Simulation summary

harmonic transition-state theory on RPBE//rev-vdW-DF2 gives SiHCl(a) → SiH(a) + Cl(a) on the Ru(0001) facet (remark: the barrier may be far too high, as the path may not begin at the reactant's lowest pose) a base-10 logarithm of the forward reaction rate constant in s⁻¹ at 200 °C of 6.5, a base-10 logarithm of the forward reaction rate constant in s⁻¹ at 300 °C of 7.6, a base-10 logarithm of the forward reaction rate constant in s⁻¹ at 400 °C of 8.3 and a log10 k_b (s⁻¹ per site, unit coverages) at 300 °C of 6.9.
harmonic transition-state theory on r2SCAN+rVV10//rev-vdW-DF2 predicts that the reaction HN(CH3)2* → N(CH3)2* + H* on Al-terminated θ-CuAl2(001) (remark: the same calculation in rev-vdW-DF2 missed its lab check on barriers) has a base-10 logarithm of the forward reaction rate constant in s⁻¹ at 200 °C of 5.1, a base-10 logarithm of the forward reaction rate constant in s⁻¹ at 300 °C of 6.5, a base-10 logarithm of the forward reaction rate constant in s⁻¹ at 400 °C of 7.6, a log10 k_b (s⁻¹ per site, unit coverages) at 300 °C of 5.1 and a log10 γ at 300 °C, γ = reaction probability per gas-surface collision of -0.1.
harmonic transition-state theory on RPBE//rev-vdW-DF2 predicts that SiH₂F(a) → SiH₂(a) + F(a) on the Mo(110) facet has a base-10 logarithm of the forward reaction rate constant in s⁻¹ at 200 °C of 3.0, a base-10 logarithm of the forward reaction rate constant in s⁻¹ at 300 °C of 4.6, a base-10 logarithm of the forward reaction rate constant in s⁻¹ at 400 °C of 5.7 and a log10 k_b (s⁻¹ per site, unit coverages) at 300 °C of 7.3.
harmonic transition-state theory on rev-vdW-DF2 predicts that the reaction hfac* + HI* → Hhfac* + I* on Rh(111) (Hhfac: hexafluoroacetylacetone (enol), hfac: hexafluoroacetylacetonate) (remark: this method missed its lab check on barriers; a lower minimum lies just before the saddle) has a log10 of the forward rate constant in s⁻¹ at 200 °C, per site at unit coverages of 13.0, a log10 of the forward rate constant in s⁻¹ at 300 °C, per site at unit coverages of 12.8 and a log10 of the forward rate constant in s⁻¹ at 400 °C, per site at unit coverages of 12.6.
harmonic transition-state theory on RPBE//rev-vdW-DF2 gives the reaction CH2* → CH* + H* on Al/Sc-terminated Al3Sc(111) a base-10 logarithm of the forward reaction rate constant in s⁻¹ at 200 °C of 0.6, a base-10 logarithm of the forward reaction rate constant in s⁻¹ at 300 °C of 2.8, a base-10 logarithm of the forward reaction rate constant in s⁻¹ at 400 °C of 4.4 and a log10 k_b (s⁻¹ per site, unit coverages) at 300 °C of 6.6.
harmonic transition-state theory on r2SCAN+rVV10//rev-vdW-DF2 gives SiH₃SiHSiH₃* → SiH₃SiH* + SiH₃* on Si-terminated tetragonal WSi₂(112) (remark: the same calculation in rev-vdW-DF2 missed its lab check on barriers; no saddle, as the path falls straight to the products) a base-10 logarithm of the forward reaction rate constant in s⁻¹ at 200 °C of 7.9, a base-10 logarithm of the forward reaction rate constant in s⁻¹ at 300 °C of 8.6, a base-10 logarithm of the forward reaction rate constant in s⁻¹ at 400 °C of 9.1 and a log10 k_b (s⁻¹ per site, unit coverages) at 300 °C of 2.8.
harmonic transition-state theory on RPBE//rev-vdW-DF2 gives cyclo[C(CHCH₃)CHCHCHCH](ads) → cyclo[C(CCH₃)CHCHCHCH](ads) + H(ads) over Si-terminated CoSi₂ (111) a base-10 logarithm of the forward reaction rate constant in s⁻¹ at 200 °C of 5.7, a base-10 logarithm of the forward reaction rate constant in s⁻¹ at 300 °C of 7.0, a base-10 logarithm of the forward reaction rate constant in s⁻¹ at 400 °C of 7.9, a log10 k_b (s⁻¹ per site, unit coverages) at 300 °C of 9.7 and a log10 γ at 300 °C, γ = reaction probability per gas-surface collision of -10.3.
harmonic transition-state theory on r2SCAN+rVV10//rev-vdW-DF2 predicts that the dissociation of CH₃C(CH)CH* into CH₂C(CH)CH* and H* on Si-terminated hexagonal MoSi₂(101̄1) (remark: the same calculation in rev-vdW-DF2 missed its lab check on barriers) has a base-10 logarithm of the forward reaction rate constant in s⁻¹ at 200 °C of 1.6, a base-10 logarithm of the forward reaction rate constant in s⁻¹ at 300 °C of 3.5, a base-10 logarithm of the forward reaction rate constant in s⁻¹ at 400 °C of 4.9 and a log10 k_b (s⁻¹ per site, unit coverages) at 300 °C of 4.9.
harmonic transition-state theory on rev-vdW-DF2 gives the CH₃N(C)CH₂CN(CH₃)CH₃ + O → CH₃N(C)CH₂CN(CH₂)CH₃ + OH reaction with all species adsorbed on Ni(111) (remark: this method missed its lab check on barriers) a log10 of the forward rate constant in s⁻¹ at 200 °C, per site at unit coverages of 0.1, a log10 of the forward rate constant in s⁻¹ at 300 °C, per site at unit coverages of 2.6, a log10 of the forward rate constant in s⁻¹ at 400 °C, per site at unit coverages of 4.3 and a log10 k_b (s⁻¹ per site, unit coverages) at 300 °C of 3.1.
harmonic transition-state theory on optB88-vdW//rev-vdW-DF2 gives the surface reaction N(CH₃)₂_ads → CH₃NCH₂_ads + H_ads on NiAl(110), Al/Ni termination (remark: the same calculation in rev-vdW-DF2 missed its lab check on barriers) a base-10 logarithm of the forward reaction rate constant in s⁻¹ at 200 °C of 4.0, a base-10 logarithm of the forward reaction rate constant in s⁻¹ at 300 °C of 5.5, a base-10 logarithm of the forward reaction rate constant in s⁻¹ at 400 °C of 6.6 and a log10 k_b (s⁻¹ per site, unit coverages) at 300 °C of 7.2.
harmonic transition-state theory on rev-vdW-DF2 gives the surface reaction NH₃_ads → NH₂_ads + H_ads on RhAl(110), Al/Rh termination (remark: this method missed its lab check on barriers) a base-10 logarithm of the forward reaction rate constant in s⁻¹ at 200 °C of 2.7, a base-10 logarithm of the forward reaction rate constant in s⁻¹ at 300 °C of 4.4, a base-10 logarithm of the forward reaction rate constant in s⁻¹ at 400 °C of 5.6, a log10 k_b (s⁻¹ per site, unit coverages) at 300 °C of 3.0 and a log10 γ at 300 °C, γ = reaction probability per gas-surface collision of -4.0.
harmonic transition-state theory on r2SCAN+rVV10//rev-vdW-DF2 gives CH₃CCH(a) → CH₃CC(a) + H(a) on the Ir(111) facet (remark: the same calculation in rev-vdW-DF2 missed its lab check on barriers) a base-10 logarithm of the forward reaction rate constant in s⁻¹ at 200 °C of 1.9, a base-10 logarithm of the forward reaction rate constant in s⁻¹ at 300 °C of 4.0, a base-10 logarithm of the forward reaction rate constant in s⁻¹ at 400 °C of 5.5, a log10 k_b (s⁻¹ per site, unit coverages) at 300 °C of 5.8 and a log10 γ at 300 °C, γ = reaction probability per gas-surface collision of 0.0.
harmonic transition-state theory on RPBE//rev-vdW-DF2 predicts that the elementary step AlH(CH₃)₂* + TiCl₄* → AlH(CH₃)₂Cl* + TiCl₃* on the Al-terminated (110) surface of γ-TiAl has a log10 of the forward rate constant in s⁻¹ at 200 °C, per site at unit coverages of 5.8, a log10 of the forward rate constant in s⁻¹ at 300 °C, per site at unit coverages of 7.3 and a log10 of the forward rate constant in s⁻¹ at 400 °C, per site at unit coverages of 8.3.
harmonic transition-state theory on RPBE//rev-vdW-DF2 gives the reaction Pt(MeCp)(CH3)3* → Pt(MeCp)(CH3)2* + CH3* on Si-terminated PtSi(011) (axes b < a < c) precovered with 3.8 N(CH3)2 per nm² (A = 1.58 nm²) (remark: may be too fast, as any rise to the separated fragments isn't counted; the reactant is unbound in this method, so this means little) a base-10 logarithm of the forward reaction rate constant in s⁻¹ at 200 °C of -4.8, a base-10 logarithm of the forward reaction rate constant in s⁻¹ at 300 °C of -1.8 and a base-10 logarithm of the forward reaction rate constant in s⁻¹ at 400 °C of 0.3.
harmonic transition-state theory on optB88-vdW//rev-vdW-DF2 gives the reaction cyclo[CCHCHCHCH]* → CHCHCHCHC* on Si-terminated TiSi(210) (axes b < c < a) (remark: the same calculation in rev-vdW-DF2 missed its lab check on barriers; a much lower path may exist) a base-10 logarithm of the forward reaction rate constant in s⁻¹ at 200 °C of -4.0, a base-10 logarithm of the forward reaction rate constant in s⁻¹ at 300 °C of -1.0, a base-10 logarithm of the forward reaction rate constant in s⁻¹ at 400 °C of 1.2 and a log10(k_rev/s⁻¹) at 300 °C of 1.2.
harmonic transition-state theory on optB88-vdW//rev-vdW-DF2 gives the reaction Ti(Cp)* → Ti* + (Cp)* on Si-terminated C49-TiSi2(021) (axes a < c < b) (remark: the same calculation in rev-vdW-DF2 missed its lab check on barriers; no saddle, and the path may rise further) a base-10 logarithm of the forward reaction rate constant in s⁻¹ at 200 °C of -11.8, a base-10 logarithm of the forward reaction rate constant in s⁻¹ at 300 °C of -7.5, a base-10 logarithm of the forward reaction rate constant in s⁻¹ at 400 °C of -4.4 and a log10 k_b (s⁻¹ per site, unit coverages) at 300 °C of 9.8.
harmonic transition-state theory on rev-vdW-DF2 gives the Al–CH₃ scission step Al[MeC(NMe)2](CH₃)* → Al[MeC(NMe)2]* + CH₃* on IrAl(110) (Al/Ir-terminated) (Me-amd: N,N'-dimethylacetamidinate) (remark: this method missed its lab check on barriers) a base-10 logarithm of the forward reaction rate constant in s⁻¹ at 200 °C of 8.3, a base-10 logarithm of the forward reaction rate constant in s⁻¹ at 300 °C of 9.2, a base-10 logarithm of the forward reaction rate constant in s⁻¹ at 400 °C of 9.8 and a log10 k_b (s⁻¹ per site, unit coverages) at 300 °C of 6.6.